Calculated properties

* junction between Ge and In0.25Ga0.75As0.625P0.375, pseudomorphic on Ge(110): HSE06 + SOC valence band lineup (Ge measured from In0.25Ga0.75As0.625P0.375) 0.661 eV, calculated band gap Eg of Ge 0.716 eV, calculated band gap Eg of In0.25Ga0.75As0.625P0.375 1.401 eV
* junction between SrZrxGe1−xO3 (x = 0.25) and SrxPb1−xTiO3 (x = 0.5), pseudomorphic on SrTiO3(001): a dielectric-dependent hybrid + SOC valence band lineup (SrZr0.25Ge0.75O3 measured from Sr0.5Pb0.5TiO3) -1.130 eV, calculated band gap Eg of SrZr0.25Ge0.75O3 4.688 eV, calculated band gap Eg of Sr0.5Pb0.5TiO3 2.535 eV
* junction between SrSnO3 and KTaxNb1−xO3 (x = 0.25), pseudomorphic on KTaO3(001): a dielectric-dependent hybrid + SOC valence band lineup (SrSnO3 measured from KTa0.25Nb0.75O3) -0.618 eV, calculated band gap Eg of SrSnO3 4.530 eV, calculated band gap Eg of KTa0.25Nb0.75O3 3.022 eV
* junction between In0.0625Al0.6875Ga0.25Sb and MgSe1−xTex (x = 0.625), pseudomorphic on GaSb(110): HSE06 + SOC valence band lineup (In0.0625Al0.6875Ga0.25Sb measured from MgSe0.375Te0.625) 1.555 eV, calculated band gap Eg of In0.0625Al0.6875Ga0.25Sb 1.265 eV, calculated band gap Eg of MgSe0.375Te0.625 2.804 eV
* junction between β-(AlxIn1−x)2O3 (x = 0.75) and β-Ga2O3, pseudomorphic on β-Al0.75Ga1.25O3(001): a dielectric-dependent hybrid + SOC (remark: this method failed a lab check: barrier for holes) valence band lineup (β-Al1.5In0.5O3 measured from β-Ga2O3) -0.162 eV
* junction between PbHfO3 and SrSnO3, pseudomorphic on LaScO3(001): a dielectric-dependent hybrid + SOC valence band lineup (PbHfO3 measured from SrSnO3) 1.421 eV, calculated band gap Eg of PbHfO3 3.482 eV, calculated band gap Eg of SrSnO3 4.255 eV
* NaTaO3/La0.5Y0.5GaO3 on SrTiO3(001): a dielectric-dependent hybrid + SOC valence band lineup (NaTaO3 measured from La0.5Y0.5GaO3) -0.146 eV, calculated band gap Eg of NaTaO3 4.452 eV, calculated band gap Eg of La0.5Y0.5GaO3 5.928 eV
* junction between KNbO3 and SrxPb1−xTiO3 (x = 0.5), pseudomorphic on SrTiO3(001): a dielectric-dependent hybrid + SOC valence band lineup (KNbO3 measured from Sr0.5Pb0.5TiO3) -1.132 eV, calculated band gap Eg of KNbO3 2.983 eV, calculated band gap Eg of Sr0.5Pb0.5TiO3 2.535 eV
* junction between KTaxNb1−xO3 (x = 0.25) and Ca0.5Pb0.5Zr0.5Sn0.5O3, pseudomorphic on Ca0.5Pb0.5Zr0.5Sn0.5O3(001): a dielectric-dependent hybrid + SOC valence band lineup (KTa0.25Nb0.75O3 measured from Ca0.5Pb0.5Zr0.5Sn0.5O3) -0.638 eV, calculated band gap Eg of KTa0.25Nb0.75O3 2.927 eV, calculated band gap Eg of Ca0.5Pb0.5Zr0.5Sn0.5O3 4.423 eV
* junction between InxAl1−xP (x = 0.375) and CdxMg1−xS (x = 0.5625), pseudomorphic on Al0.9375Ga0.0625As(110): HSE06 + SOC valence band lineup (In0.375Al0.625P measured from Cd0.5625Mg0.4375S) 1.147 eV, calculated band gap Eg of In0.375Al0.625P 2.181 eV, calculated band gap Eg of Cd0.5625Mg0.4375S 2.969 eV
* junction between β-(InxGa1−x)2O3 (x = 0.125) and β-Al0.25In0.5Ga1.25O3, pseudomorphic on β-In0.25Ga1.75O3(001): a dielectric-dependent hybrid + SOC (remark: this method failed a lab check: barrier for holes) valence band lineup (β-In0.25Ga1.75O3 measured from β-Al0.25In0.5Ga1.25O3) -0.137 eV
* junction between CaZrO3 and SrTiO3, pseudomorphic on CaZrO3(001): a dielectric-dependent hybrid + SOC valence band lineup (CaZrO3 measured from SrTiO3) -0.793 eV, calculated band gap Eg of CaZrO3 6.155 eV, calculated band gap Eg of SrTiO3 3.340 eV
* SrZr0.75Hf0.25O3/BaZrO3 on SrZr0.75Hf0.25O3(001): a dielectric-dependent hybrid + SOC valence band lineup (SrZr0.75Hf0.25O3 measured from BaZrO3) -0.127 eV, calculated band gap Eg of SrZr0.75Hf0.25O3 6.032 eV, calculated band gap Eg of BaZrO3 5.287 eV
* La0.5Y0.5ScO3/KTaO3 on La0.5Y0.5ScO3(001): a dielectric-dependent hybrid + SOC valence band lineup (La0.5Y0.5ScO3 measured from KTaO3) 0.013 eV, calculated band gap Eg of La0.5Y0.5ScO3 6.313 eV, calculated band gap Eg of KTaO3 3.753 eV
* junction between NaNbO3 and LaScO3, pseudomorphic on KNbO3(001): a dielectric-dependent hybrid + SOC valence band lineup (NaNbO3 measured from LaScO3) 0.027 eV, calculated band gap Eg of NaNbO3 3.134 eV, calculated band gap Eg of LaScO3 6.197 eV
* junction between MgxZn1−xO (x = 0.1875) and CdxZn1−xO (x = 0.25), pseudomorphic on Cd0.25Zn0.75O(0001): HSE06 + SOC (remark: this method failed a lab check: barrier for holes) valence band lineup (Mg0.1875Zn0.8125O measured from Cd0.25Zn0.75O) -0.245 eV
* junction between β-AlInxGa1−xO3 (x = 0.5) and β-(InxGa1−x)2O3 (x = 0.125), pseudomorphic on β-Ga2O3(010): a dielectric-dependent hybrid + SOC (remark: this method failed a lab check: barrier for holes) valence band lineup (β-AlIn0.5Ga0.5O3 measured from β-In0.25Ga1.75O3) -0.031 eV
* junction between BaZrxHf1−xO3 (x = 0.75) and BaSnO3, pseudomorphic on BaZr0.75Hf0.25O3(001): a dielectric-dependent hybrid + SOC valence band lineup (BaZr0.75Hf0.25O3 measured from BaSnO3) 0.084 eV, calculated band gap Eg of BaZr0.75Hf0.25O3 5.263 eV, calculated band gap Eg of BaSnO3 2.673 eV
* junction between LaScO3 and KTaxSb1−xO3 (x = 0.25), pseudomorphic on KSbO3(001): a dielectric-dependent hybrid + SOC valence band lineup (LaScO3 measured from KTa0.25Sb0.75O3) 0.777 eV, calculated band gap Eg of LaScO3 6.208 eV, calculated band gap Eg of KTa0.25Sb0.75O3 3.186 eV
* junction between BaZrxTi1−xO3 (x = 0.5) and KNbO3, pseudomorphic on SrSnO3(001): a dielectric-dependent hybrid + SOC valence band lineup (BaZr0.5Ti0.5O3 measured from KNbO3) -0.245 eV, calculated band gap Eg of BaZr0.5Ti0.5O3 4.103 eV, calculated band gap Eg of KNbO3 2.796 eV
* SrSnO3/LaSc0.75Lu0.25O3 on SrSnO3(001): a dielectric-dependent hybrid + SOC valence band lineup (SrSnO3 measured from LaSc0.75Lu0.25O3) -0.888 eV, calculated band gap Eg of SrSnO3 4.281 eV, calculated band gap Eg of LaSc0.75Lu0.25O3 6.028 eV
* La0.5Bi0.5ScO3/Ba0.5Pb0.5Zr0.5Sn0.5O3 on Ba0.5Pb0.5Zr0.5Sn0.5O3(001): a dielectric-dependent hybrid + SOC valence band lineup (La0.5Bi0.5ScO3 measured from Ba0.5Pb0.5Zr0.5Sn0.5O3) 0.728 eV, calculated band gap Eg of La0.5Bi0.5ScO3 3.858 eV, calculated band gap Eg of Ba0.5Pb0.5Zr0.5Sn0.5O3 4.588 eV
* junction between SrSnxTi1−xO3 (x = 0.5) and SrZrxHf1−xO3 (x = 0.25), pseudomorphic on PbZr0.75Ti0.25O3(001): a dielectric-dependent hybrid + SOC valence band lineup (SrSn0.5Ti0.5O3 measured from SrZr0.25Hf0.75O3) 0.355 eV, calculated band gap Eg of SrSn0.5Ti0.5O3 4.854 eV, calculated band gap Eg of SrZr0.25Hf0.75O3 6.281 eV
* junction between PbSnO3 and SrZrxHf1−xO3 (x = 0.75), pseudomorphic on SrHf0.75Ti0.25O3(001): a dielectric-dependent hybrid + SOC valence band lineup (PbSnO3 measured from SrZr0.75Hf0.25O3) 1.072 eV, calculated band gap Eg of PbSnO3 3.019 eV, calculated band gap Eg of SrZr0.75Hf0.25O3 6.002 eV
* β-AlGaO3/β-Al0.25Ga1.75O3 on β-Al0.25Ga1.75O3(001): a dielectric-dependent hybrid + SOC (remark: this method failed a lab check: barrier for holes) valence band lineup (β-AlGaO3 measured from β-Al0.25Ga1.75O3) -0.085 eV
* junction between Ge and Zn0.3125Mg0.6875S0.6875Se0.3125, pseudomorphic on Ge(110): HSE06 + SOC valence band lineup (Ge measured from Zn0.3125Mg0.6875S0.6875Se0.3125) 2.591 eV, calculated band gap Eg of Ge 0.716 eV, calculated band gap Eg of Zn0.3125Mg0.6875S0.6875Se0.3125 3.566 eV
* junction between GaAs1−xSbx (x = 0.1875) and Ge, pseudomorphic on Ge(110): HSE06 + SOC valence band lineup (GaAs0.8125Sb0.1875 measured from Ge) -0.268 eV, calculated band gap Eg of GaAs0.8125Sb0.1875 1.043 eV, calculated band gap Eg of Ge 0.716 eV
* junction between LaAlO3 and CaSnxTi1−xO3 (x = 0.25), pseudomorphic on LaAlO3(001): a dielectric-dependent hybrid + SOC valence band lineup (LaAlO3 measured from CaSn0.25Ti0.75O3) 0.042 eV, calculated band gap Eg of LaAlO3 5.680 eV, calculated band gap Eg of CaSn0.25Ti0.75O3 4.356 eV
* junction between β-(AlxGa1−x)2O3 (x = 0.75) and β-(AlxGa1−x)2O3 (x = 0.25), pseudomorphic on β-Al0.5Ga1.5O3(010): a dielectric-dependent hybrid + SOC (remark: this method failed a lab check: barrier for holes) valence band lineup (β-Al1.5Ga0.5O3 measured from β-Al0.5Ga1.5O3) -0.192 eV
* junction between β-Ga2O3 and β-(AlxGa1−x)2O3 (x = 0.375), pseudomorphic on β-AlGaO3(001): a dielectric-dependent hybrid + SOC (remark: this method failed a lab check: barrier for holes) valence band lineup (β-Ga2O3 measured from β-Al0.75Ga1.25O3) 0.029 eV
* LaScO3/K0.5Ag0.5TaO3 on K0.5Ag0.5TaO3(001): a dielectric-dependent hybrid + SOC valence band lineup (LaScO3 measured from K0.5Ag0.5TaO3) -0.203 eV, calculated band gap Eg of LaScO3 6.209 eV, calculated band gap Eg of K0.5Ag0.5TaO3 3.584 eV
* junction between AgSbO3 and KxNa1−xNbO3 (x = 0.5), pseudomorphic on SrTiO3(001): a dielectric-dependent hybrid + SOC valence band lineup (AgSbO3 measured from K0.5Na0.5NbO3) 0.700 eV, calculated band gap Eg of AgSbO3 0.999 eV, calculated band gap Eg of K0.5Na0.5NbO3 3.110 eV